* nitrogen-doped, oxygen-deficient rutile TiO2 (2 N_O and 1 O vacancy per 16-formula-unit supercell), stress-free Cm structure, most stable atomic arrangement found, ideal rutile cell setting (a ≤ b): PBEsol (remark: not checked against measurements; undoped rutile TiO2 comes out much too soft; includes local shifts around the defects) average polar displacement of Ti along a 0.033 Å, mean Ti polar displacement along the b axis 0.033 Å, average polar displacement of Ti along c 0.040 Å
* perovskite-phase SrTiO3 with Ba occupying 4 of the Sr sites in 8 formula units, one quasi-random cell, (001) film at -3% biaxial strain, space group P42mc, pseudocubic axes a ≤ b: PBEsol (remark: not checked against measurements; for one orientation of the dopants; omits the quantum motion that keeps real SrTiO3 non-polar; includes local shifts around the defects) average polar displacement of Ti along a 0.000 Å, mean Ti polar displacement along the b axis 0.000 Å, average polar displacement of Ti along c 0.245 Å
* perovskite-phase SrTiO3 with Ba occupying 5 of the Sr sites in 8 formula units, one quasirandom supercell, relaxed to zero stress, Cm, pseudocubic axes chosen so that a ≤ b ≤ c: PBEsol (remark: not checked against measurements; omits the quantum motion that keeps real SrTiO3 non-polar; includes local shifts around the defects) average polar displacement of Ti along a 0.081 Å, mean Ti polar displacement along the b axis 0.085 Å, average polar displacement of Ti along c 0.085 Å
* rutile-type TiO2 with 2 substitutional Sc on the Ti sublattice and 1 vacancy on the O sublattice per 8-formula-unit cell, (110) film held at -2% biaxial epitaxial strain, most favorable configuration found, Imm2 (No. 44), ideal rutile coordinate system with a ≤ b: r2SCAN+rVV10 (remark: not checked against measurements; for one orientation of the dopants; undoped rutile TiO2 comes out much too soft; includes local shifts around the defects) average polar displacement of Ti along a 0.072 Å, mean Ti polar displacement along the b axis 0.072 Å, average polar displacement of Ti along c 0.000 Å, polarization estimated from nominal ionic charges 10.1 μC cm⁻²
* perovskite-phase SrTiO3 with Ba occupying 1 of the Sr sites in 4 formula units, (111) film at 0% biaxial strain, space group Pm, pseudocubic axes a ≤ b ≤ c: PBEsol (remark: not checked against measurements; for one orientation of the dopants; omits the quantum motion that keeps real SrTiO3 non-polar; includes local shifts around the defects) average polar displacement of Ti along a 0.052 Å, mean Ti polar displacement along the b axis 0.069 Å, average polar displacement of Ti along c 0.069 Å
* TiO2 in the rutile structure with Ti partially replaced by Mg and Ta (1 and 2, respectively, in 16 formula units), stress-free Cm structure, most stable atomic arrangement found, ideal rutile cell setting (a ≤ b): PBEsol (remark: not checked against measurements; the rutile cell can't hold a distortion that may lower it; functionals disagree on how polar it is; undoped rutile TiO2 comes out much too soft; includes local shifts around the defects) average polar displacement of Ti along a 0.010 Å, mean Ti polar displacement along the b axis 0.010 Å, average polar displacement of Ti along c 0.041 Å
* perovskite SrTiO3 with 1 Hf for Ti in 4 formula units, (001) film clamped to the lattice of SrVO3, space group P4, pseudocubic axes a ≤ b: LDA (remark: not checked against measurements; for one orientation of the dopants; omits the quantum motion that keeps real SrTiO3 non-polar; includes local shifts around the defects) average polar displacement of Ti along a 0.000 Å, mean Ti polar displacement along the b axis 0.000 Å, average polar displacement of Ti along c 0.110 Å
* perovskite SrTiO3, (110) film at +2% biaxial strain, space group Cc, pseudocubic axes a ≤ b: LDA (remark: not checked against measurements; its symmetry isn't settled; omits the quantum motion that keeps real SrTiO3 non-polar) average polar displacement of Ti along a 0.047 Å, mean Ti polar displacement along the b axis 0.047 Å, average polar displacement of Ti along c 0.082 Å
* anatase-type TiO2 with Ti-site co-doping by 1 In and 1 P per 8 formula units, lowest in energy of the configurations sampled, Cm structure relaxed to zero stress, undistorted anatase axes a ≤ b: LDA (remark: not checked against measurements; includes local shifts around the defects) average polar displacement of Ti along a 0.000 Å, mean Ti polar displacement along the b axis 0.031 Å, average polar displacement of Ti along c 0.028 Å, polarization estimated from nominal ionic charges 14.5 μC cm⁻²
* TiO2 with a rutile-type crystal structure, (101) film strained 25% of the way to the lattice of WO2, space group P1, the ideal rutile cell's axes: PBEsol (remark: not checked against measurements; its symmetry isn't settled; undoped rutile TiO2 comes out much too soft) average polar displacement of Ti along a 0.000 Å, mean Ti polar displacement along the b axis 0.000 Å, average polar displacement of Ti along c 0.001 Å, polarization estimated from nominal ionic charges 0.1 μC cm⁻²
* TiO2 (anatase, 8 f.u.) with Y on 2 of the Ti sites and 2 H in interstitial positions, most stable arrangement identified, P1 cell fully relaxed at 0 GPa, ideal anatase axis convention with a ≤ b: r2SCAN+rVV10 (remark: not checked against measurements; the anatase cell is partly reconstructed; includes local shifts around the defects) average polar displacement of Ti along a 0.024 Å, mean Ti polar displacement along the b axis 0.034 Å, average polar displacement of Ti along c 0.049 Å, polarization estimated from nominal ionic charges 11.5 μC cm⁻²
* rutile-type TiO2 with 2 substitutional Al on the Ti sublattice and 1 vacancy on the O sublattice per 16-formula-unit cell, lowest arrangement found, (001) film at +1% biaxial strain, space group Fmm2, the ideal rutile cell's axes a ≤ b: LDA (remark: not checked against measurements; the rutile cell can't hold a distortion that may lower it; functionals disagree on whether it's polar; undoped rutile TiO2 comes out much too soft; includes local shifts around the defects) average polar displacement of Ti along a 0.036 Å, mean Ti polar displacement along the b axis 0.036 Å, average polar displacement of Ti along c 0.000 Å
* perovskite-phase SrTiO3 with Sn occupying 4 of the Ti sites in 8 formula units, single quasirandom supercell relaxed to zero stress, Cc, pseudocubic axes ordered a ≤ b ≤ c: r2SCAN+rVV10 (remark: not checked against measurements; omits the quantum motion that keeps real SrTiO3 non-polar; includes local shifts around the defects) average polar displacement of Ti along a 0.015 Å, mean Ti polar displacement along the b axis 0.050 Å, average polar displacement of Ti along c 0.050 Å
* perovskite SrTiO3 with 5 Zr for Ti in 8 formula units, one quasi-random cell, stress-free, space group P1, pseudocubic axes a ≤ b ≤ c: PBEsol (remark: not checked against measurements; omits the quantum motion that keeps real SrTiO3 non-polar; includes local shifts around the defects) average polar displacement of Ti along a 0.092 Å, mean Ti polar displacement along the b axis 0.004 Å, average polar displacement of Ti along c 0.087 Å
* TiO2 in the rutile structure with Ti partially replaced by Pb and Ta (1 and 2, respectively, in 8 formula units), stress-free Cm structure, most stable atomic arrangement found, ideal rutile cell setting (a ≤ b): LDA (remark: not checked against measurements; undoped rutile TiO2 comes out much too soft; includes local shifts around the defects) average polar displacement of Ti along a 0.115 Å, mean Ti polar displacement along the b axis 0.115 Å, average polar displacement of Ti along c 0.045 Å
* rutile-type TiO2 with 2 substitutional Ga on the Ti sublattice and 1 vacancy on the O sublattice per 8-formula-unit cell, (110) film, +2% biaxial misfit strain, most stable of the configurations tested, P1 phase, ideal rutile frame with a ≤ b: r2SCAN+rVV10 (remark: not checked against measurements; for one orientation of the dopants; undoped rutile TiO2 comes out much too soft; includes local shifts around the defects) average polar displacement of Ti along a 0.096 Å, mean Ti polar displacement along the b axis 0.002 Å, average polar displacement of Ti along c 0.066 Å
* rutile TiO2/GeO2 (001) superlattice, 3 cation layers alternating with 3, unstressed Amm2 phase, parent rutile axes with a ≤ b: LDA (remark: not checked against measurements; undoped rutile TiO2 comes out much too soft) average polar displacement of Ti along a 0.081 Å, mean Ti polar displacement along the b axis 0.081 Å, average polar displacement of Ti along c 0.000 Å
* (La, Al) co-substituted perovskite SrTiO3 (1 La on Sr sites and 1 Al on Ti sites per 4 formula units), zero-stress geometry in P2, lowest-energy atomic arrangement found, axes chosen so that apc ≤ bpc ≤ cpc: LDA (remark: not checked against measurements; functionals disagree on whether it's polar; omits the quantum motion that keeps real SrTiO3 non-polar; includes local shifts around the defects) average polar displacement of Ti along a 0.000 Å, mean Ti polar displacement along the b axis 0.000 Å, average polar displacement of Ti along c 0.004 Å, polarization estimated from nominal ionic charges 0.6 μC cm⁻²
* TiO2 (anatase, 8 f.u.) with Ba on 1 of the Ti sites and 2 H in interstitial positions, most stable arrangement identified, P1 cell fully relaxed at 0 GPa, ideal anatase axis convention with a ≤ b: PBEsol (remark: not checked against measurements; its symmetry isn't settled; includes local shifts around the defects) average polar displacement of Ti along a 0.001 Å, mean Ti polar displacement along the b axis 0.034 Å, average polar displacement of Ti along c 0.031 Å, polarization estimated from nominal ionic charges 9.8 μC cm⁻²
* anatase-type TiO2 with Ti-site co-doping by 1 In and 1 Sb per 8 formula units, most stable arrangement identified, P1 cell fully relaxed at 0 GPa, ideal anatase axis convention with a ≤ b: r2SCAN+rVV10 (remark: not checked against measurements; includes local shifts around the defects) average polar displacement of Ti along a 0.018 Å, mean Ti polar displacement along the b axis 0.007 Å, average polar displacement of Ti along c 0.004 Å
* SrTiO3 (perovskite, 4 f.u.) with Ga-for-Ti substitution (×1) and interstitial H (×1), unstressed, most stable arrangement identified, Pm space group, pseudo-cubic notation with a ≤ b ≤ c: LDA (remark: not checked against measurements; omits the quantum motion that keeps real SrTiO3 non-polar; includes local shifts around the defects) average polar displacement of Ti along a 0.001 Å, mean Ti polar displacement along the b axis 0.104 Å, average polar displacement of Ti along c 0.000 Å